Formula & System & Method & Remark & ΔE$_{seg}$ (bulk Mo substitutional reference, negative = exothermic segregation) [eV] \\
\hline
Bi solute atom at the Σ9 (221) symmetric tilt grain boundary about the [1-10] axis in body-centred cubic Mo & solute on the Mo site 2.7 Å away from the interface plane, boundary area of 0.89 nm² per solute atom & DFT (r2SCAN) & this method missed its lab check & -0.72 \\